Simulation summary

crystal	symmetry	system	functional	result
As7Ga4In4Sb	Pm	Pb-for-In substitution (site 4 of 4), on 1 of 8 sublattice sites	DFT (r2SCAN)	cell parameter a 7.304 angstrom; b 4.214 angstrom; unit-cell parameter c 13.90 angstrom; mean dopant–neighbour distance over the 4 closest atoms 2.762 angstrom; relative change in volume per atom 1.359 %
AlIn2Ir2NiTi3	Amm2	-	DFT (r2SCAN)	cell parameter a 3.069 angstrom; b 12.69 angstrom; unit-cell parameter c 7.346 angstrom; D_calc 9.787 g/cm3; mean nearest-neighbour distance 2.560 angstrom; shortest interatomic distance d_min 2.357 angstrom
I2Pb3S2	-	thin (110)-oriented layer, ~12 Å thick, indexed on the ordered crystal's axes	DFT-PBEsol	cell parameter a 7.246 angstrom; b 8.175 angstrom; mean nearest-neighbour distance 2.829 angstrom; vertical distance between the top and bottom atoms 10.62 angstrom
Ga2MnO8Sb	Cmmm	Si-for-Ga substitution, on 1 of 4 sublattice sites	DFT (r2SCAN)	cell parameter a 6.276 angstrom; b 6.401 angstrom; unit-cell parameter c 5.911 angstrom; mean dopant–neighbour distance over the 6 closest atoms 1.820 angstrom; relative change in volume per atom -2.937 %